compound	symmetry	case	method	remark	result
YSc3In2N6	C2/m	-	MACE-MPA-0 (machine-learned potential)	-	mean atomic volume 12.5 Å³ per atom
sanmartinite (ZnWO4)	-	N dopant on an O site (2-fold site), substituted fraction x = 1/16	DFT-LDA	doubtful: it includes the strain energy of another functional's geometry	substitution energy E_sub 4.73 eV
Ga7Al7SbAs13	No. 146	-	LAK	-	calculated largest eigenvalue gap in the neighborhood of the Fermi level 1.703 eV; calculated E_gap (HOMO-LUMO) 1.703 eV
NbW3S4Se4	No. 160	two-dimensional crystal, 1 monolayer	PBE+D3(BJ)	-	density of states N(E) averaged over approximately EF ± 0.2 eV 0.427 states/eV per atom